{"formula": "orthorhombic SrCuO2", "case": "Rb-on-Sr substitution, 12.5% Rb", "xc": "PBEsol+DMFT", "largest long-lived d-shell local moment in the paramagnetic state [μB]": 0.591, "largest equal-time local magnetic moment of any d shell [μB]": 0.902}
{"formula": "MnCo5Ga6", "sg": "Immm", "case": "(001) surface, 6.0 Å film", "xc": "PBEsol+DMFT", "largest long-lived d-shell local moment in the paramagnetic state [μB]": 3.253, "largest equal-time local magnetic moment of any d shell [μB]": 3.454}
{"formula": "Cr2Hf2C3", "sg": "R3m", "case": "neutral C vacancy (next to 3 Cr), 28-atom cell", "xc": "PBEsol+DMFT", "largest long-lived d-shell local moment in the paramagnetic state [μB]": 0.418, "largest equal-time local magnetic moment of any d shell [μB]": 2.060}
{"formula": "WMo2CrN4", "sg": "P-6m2", "case": "neutral W vacancy, 32-atom cell", "xc": "PBEsol+DMFT", "largest long-lived d-shell local moment in the paramagnetic state [μB]": 0.562, "largest equal-time local magnetic moment of any d shell [μB]": 1.972}
{"formula": "CrCo8", "sg": "I4/mmm", "xc": "PBEsol+DMFT", "largest long-lived d-shell local moment in the paramagnetic state [μB]": 1.041, "largest equal-time local magnetic moment of any d shell [μB]": 2.488}
{"formula": "Hf3Ti4N7", "sg": "R3m", "case": "O-on-N substitution (site 1 of 7), 14.3% O", "xc": "PBEsol+DMFT", "largest long-lived d-shell local moment in the paramagnetic state [μB]": 0.212, "largest equal-time local magnetic moment of any d shell [μB]": 1.494}
{"formula": "Co2PtCu2", "sg": "C2/m", "case": "Ag-on-Cu substitution, 1 in 14", "xc": "PBEsol+DMFT", "remark": "doubtful: the cells may differ in a second way, such as a distortion that only some of them made, so their differences needn't come from the stated change", "largest long-lived d-shell local moment in the paramagnetic state [μB]": 1.493, "largest equal-time local magnetic moment of any d shell [μB]": 1.823}
{"formula": "Pt5Ni", "sg": "P-62m", "case": "(10-10) surface, 12.2 Å film", "xc": "PBEsol+DMFT", "largest long-lived d-shell local moment in the paramagnetic state [μB]": 0.487, "largest equal-time local magnetic moment of any d shell [μB]": 1.064, "m*/m_band": 1.285}
{"formula": "Mn2Co", "sg": "I41/amd", "case": "(001) surface, 10.4 Å film", "xc": "PBEsol+DMFT", "remark": "not the ground state", "largest long-lived d-shell local moment in the paramagnetic state [μB]": 3.237, "largest equal-time local magnetic moment of any d shell [μB]": 3.480}
{"formula": "NbV2C2", "sg": "R-3m", "case": "neutral V vacancy, 35-atom cell", "xc": "PBEsol+DMFT", "largest long-lived d-shell local moment in the paramagnetic state [μB]": 0.219, "largest equal-time local magnetic moment of any d shell [μB]": 1.790}
{"formula": "LiFeO3", "sg": "R-3", "case": "neutral Li on the Fe site, 40-atom cell", "xc": "PBEsol+DMFT", "largest long-lived d-shell local moment in the paramagnetic state [μB]": 2.725, "largest equal-time local magnetic moment of any d shell [μB]": 3.023}
{"formula": "Mn3FeSi4", "sg": "R3", "xc": "PBEsol+DMFT", "largest long-lived d-shell local moment in the paramagnetic state [μB]": 0.549, "largest equal-time local magnetic moment of any d shell [μB]": 1.908}
{"formula": "TiCu2Ge", "sg": "P4/mmm", "case": "Si substituting for Ge, 25% Si", "xc": "PBEsol+DMFT", "largest long-lived d-shell local moment in the paramagnetic state [μB]": 0.177, "largest equal-time local magnetic moment of any d shell [μB]": 1.656}
{"formula": "MoReS3Se", "sg": "P2/m", "xc": "PBEsol+DMFT", "largest long-lived d-shell local moment in the paramagnetic state [μB]": 0.118, "largest equal-time local magnetic moment of any d shell [μB]": 1.736, "m*/m_band": 1.035}
{"formula": "alpha-arsenic(III) telluride", "sg": "C2/m", "case": "Nb-on-As substitution (3-fold site), 1 in 12", "xc": "PBEsol+DMFT", "largest long-lived d-shell local moment in the paramagnetic state [μB]": 0.660, "largest equal-time local magnetic moment of any d shell [μB]": 1.841}
{"formula": "Ag2MnI4", "sg": "P-42m", "case": "Ga-on-Mn substitution, 1 in 4", "xc": "PBEsol+DMFT", "largest long-lived d-shell local moment in the paramagnetic state [μB]": 4.852, "largest equal-time local magnetic moment of any d shell [μB]": 4.867}